Computed values

compound & symmetry & theory & calculated electronic band gap [eV] \\
\hline
VMo$_2$N$_3$ & No. 38 & WC & 0.00 \\